splitting of chemisorbed SiHBr<sub>3</sub> into adsorbed SiHBr<sub>2</sub> and a bromine adatom on Si-terminated Mo<sub>5</sub>Si<sub>3</sub>(110) | rev-vdW-DF2 | breaking Br-Si bond distance at the TS: 2.42 Å | modulus of the imaginary harmonic frequency of the transition structure on a rigid slab: 74 1/cm | total net Bader charge of the adsorbed species in the TS geometry: -0.22 e | ZPE difference between transition state and initial state: 0.01 eV